Calculations on a (110) film of ThIrBi (about 7 Å thick, with La for the outermost Th) with GGA-PBEsol yield a mean distance to the closest neighbouring atom of 2.783 Å, a z$_{max}$ − z$_{min}$ of the atomic positions of 5.006 Å and a distance from a substituent to the closest unsubstituted atom of the slab of 2.891 Å.
With r²SCAN, we obtain for the (100) surface of CoVGe in No. 62 (film 8.9 angstroms in thickness) a mean distance to the closest neighbouring atom of 2.310 Å, a separation of the film's two opposite outermost atomic planes of 7.363 Å and a min. internuclear distance of 2.251 Å.
Calculations on the (110) surface of SnBeSb$_{2}$ in No. 122 (film 10.7 angstroms in thickness) with r²SCAN yield a mean distance to the closest neighbouring atom of 2.535 Å, a separation of the film's two opposite outermost atomic planes of 9.236 Å and a min. internuclear distance of 2.410 Å.
Calculations on the (100) surface of NaCdPS4 in I-4 (9.6 Å film) with GGA-PBEsol yield a mean distance to the closest neighbouring atom of 2.202 Å, a separation of the film's two opposite outermost atomic planes of 8.633 Å and a min. internuclear distance of 1.975 Å.
Calculations on the (100) surface of Cu$_{5}$Ge in No. 65 (film 3.6 angstroms in thickness) with r²SCAN yield a mean distance to the closest neighbouring atom of 2.464 Å, a separation of the film's two opposite outermost atomic planes of 1.859 Å and a min. internuclear distance of 2.428 Å.
Calculations on the (110) surface of InCuAu$_{3}$ in No. 14 (film 8.7 angstroms in thickness) with GGA-PBEsol yield a mean distance to the closest neighbouring atom of 2.647 Å, a separation of the film's two opposite outermost atomic planes of 7.383 Å and a min. internuclear distance of 2.556 Å.
Calculations on the (100) surface of AuNb$_{8}$ in No. 139 (film 19.3 angstroms in thickness) with r²SCAN yield a mean distance to the closest neighbouring atom of 2.792 Å, a separation of the film's two opposite outermost atomic planes of 17.90 Å and a min. internuclear distance of 2.629 Å.
Calculations on an isolated sheet of MnV$_{2}$Br$_{6}$ in No. 12 (layer count 2) with r2SCAN+rVV10 (remark: not the ground state) yield a mean distance to the closest neighbouring atom of 2.643 Å, a z$_{max}$ − z$_{min}$ of the atomic positions of 9.225 Å and a mean spacing of neighbouring layers of 6.198 Å.
With HSE, we obtain for the (100) surface of Ruddlesden-Popper Sr2TiO4 in I4/mmm (9.7 Å film) a mean distance to the closest neighbouring atom of 2.085 Å, a separation of the film's two opposite outermost atomic planes of 7.891 Å and a min. internuclear distance of 1.842 Å.
With HSE, we obtain for the (010) surface of CdRb$_{2}$FCl$_{3}$ in No. 71 (film 12.9 angstroms in thickness) a mean distance to the closest neighbouring atom of 2.690 Å, a separation of the film's two opposite outermost atomic planes of 10.77 Å and a min. internuclear distance of 2.237 Å.
Calculations on an isolated sheet of CoAgCl$_{3}$ in No. 36 (layer count 2) with HSE06+D3 (remark: not the ground state) yield a mean distance to the closest neighbouring atom of 2.342 Å, a z$_{max}$ − z$_{min}$ of the atomic positions of 18.54 Å and a mean spacing of neighbouring layers of 10.35 Å.
With GGA-PBEsol, we obtain for a (110)-oriented film of Fe$_{2}$Ge (approximately 11 Å thick, with Co on the outermost Fe sites) a mean distance to the closest neighbouring atom of 2.411 Å, a z$_{max}$ − z$_{min}$ of the atomic positions of 8.962 Å and a distance from a substituent to the closest unsubstituted atom of the slab of 2.360 Å.
With r²SCAN, we obtain for the (100) surface of RhV$_{7}$ in No. 139 (film 6.3 angstroms in thickness) a mean distance to the closest neighbouring atom of 2.508 Å, a separation of the film's two opposite outermost atomic planes of 4.189 Å and a min. internuclear distance of 2.466 Å.
With r²SCAN, we obtain for the (100) surface of AlAgZr$_{2}$ in No. 139 (film 8.6 angstroms in thickness) a mean distance to the closest neighbouring atom of 2.917 Å, a separation of the film's two opposite outermost atomic planes of 6.540 Å and a min. internuclear distance of 2.883 Å.
With r²SCAN, we obtain for the (010) surface of Al$_{3}$NiRh$_{2}$Zr$_{2}$Hf in No. 38 (film 18.2 angstroms in thickness) a mean distance to the closest neighbouring atom of 2.585 Å, a separation of the film's two opposite outermost atomic planes of 16.65 Å and a min. internuclear distance of 2.439 Å.
With GGA-PBEsol, we obtain for a (100) film of Sr2CoPtO6 (about 8 Å thick, with Se for the outermost O) a mean distance to the closest neighbouring atom of 2.077 Å, a z$_{max}$ − z$_{min}$ of the atomic positions of 9.436 Å and a distance from a substituent to the closest unsubstituted atom of the slab of 2.192 Å.